First-principles data

Ti4Ru5Ga [P4/mmm], Pb substituting for Ga, 1 in 4
functional: r2SCAN meta-GGA
remark: doubtful
substitution energy: 2.2 eV

LiBeAs [P63mc], (11-20) surface, 5.8 Å film
functional: HSE06 hybrid DFT
mean distance to the nearest neighbour: 2.319 Å
distance between the film's outermost nuclei: 4.104 Å
shortest distance between two atoms: 2.212 Å

Ba1 Ga1(112̄0) surface [P6₃/mmc, no. 194], 8.4 Å film
functional: HSE06 hybrid DFT
remark: doubtful
density of states within about 0.2 eV of the Fermi level: 0.994 states/eV per atom

Co1 Ni1 Pt2 [P4/mmm, no. 123]
functional: MVS
net moment: 1.0 μB/atom

ordered In₀.₄Ga₀.₆P₀.₂Sb₀.₈ [Cm, no. 8], neutral V_Sb (next to 3 Ga and 1 In), 30-atom cell
functional: SCAN+rVV10
remark: doubtful: the moment doesn't fit the electron count, so bands are partly filled on this k-mesh
net spin moment of the cell: 0.556 μB
largest spin moment on one atom: 0.069 μB

Fe1 I1 Na1 O6(112̄0) surface [P312, no. 149], 5.0 Å film
functional: PET-OMat-S (machine-learned potential)
surface energy: 0.7 J/m2

MgPd5Zn2 [I4/mmm], neutral Pd vacancy (13-fold site), 32-atom cell
functional: r2SCAN meta-GGA
density of states within about 0.4 eV of the Fermi level: 0.243 states/eV per atom

Co1 Cu4 Pt1(101̄0) surface [P3̄m1, no. 164], 13.5 Å film
functional: PET-OMat-S (machine-learned potential)
surface energy: 1.6 J/m2

Ag6 La1 Sr2(101̄0) surface [P6/mmm, no. 191], 21.3 Å film
functional: HSE06 hybrid DFT
work function: 3.1 eV

Br6 Hg3 Se2 Zr1(0 0 1) surface [P2₁/c, no. 14], 6.8 Å film
functional: r2SCAN meta-GGA
electron affinity: 3.9 eV

Ag1 Ga1 Se1 Te1 [I2₁2₁2₁, no. 24]
functional: PET-MAD-S 1.6 (machine-learned potential)
energy of mixing from AgGaTe2 and AgGaSe2 in the P-4m2 structure: 8.070 meV/atom

Mg3 S2 Se5 Zn4 [R3m, no. 160], neutral Sᵢ, 42-atom cell, from the pure elements
functional: HSE06 hybrid DFT
remark: doubtful: it includes the strain energy of another functional's geometry
defect formation energy: 1.4 eV

Fe1 Ir1 Ru1 Si1(1 1 0) surface [F4̄3m, no. 216], 4.2 Å film
functional: r2SCAN meta-GGA
surface energy: 2.1 J/m2

Ba2 N2 Ni1(0 0 1) surface [I4/mmm, no. 139], 18.9 Å film
functional: optB86b-vdW+U
remark: doubtful: it includes the strain energy of another functional's geometry
surface energy: 0.7 J/m2

O1 Ti2 Zn1(0 0 1) surface [Cmcm, no. 63], 4.1 Å film
functional: v2-sregTM
work function: 3.6 eV

ordered CdS₀.₅Te₀.₅ [P3m1, no. 156], neutral V_Te (site 2 of 3), 36-atom cell
functional: TASK
theoretical widest gap near the Fermi level: 1.421 eV
theoretical gap between filled and empty levels: 1.421 eV